Calculated properties

Formula	Space group	Case	Method	Result
Sb2Se3	P2_1/c	(11-2) slab, top layer Se, then Se (out of SbSe), half a plane of Se, Sb (out of SbSe) and Sb	r2SCAN+rVV10	mean tensile surface stress (τ11 + τ22)/2 -0.2 N/m
IrAs1.5Sb1.5	Im-3	chemically disordered alloy	DFT (r2SCAN)	volume per atom 22 Å³ per atom